DFT results

1. Mg-doped polar orthorhombic (Pca2_1) HfO2 with Mg on 3.12% of cation sites, compensating vacancies on 1.56% and uncompensated vacancies on 3.12% of the O sites, stress-free, one quasi-random Hf31MgO61 cell, single domain, axis 1 the long one and 3 along the polarization as counted from fluorite: r2SCAN+rVV10 (remark: not checked against measurements) piezoelectric constant d33 -2.7 pm/V, piezoelectric constant d31 -2.2 pm/V, piezoelectric constant d32 -1.7 pm/V, piezoelectric constant d15 -2.5 pm/V, piezoelectric constant d24 6.6 pm/V, piezoelectric constant d33,f of a clamped film (along c) -3.90 pm/V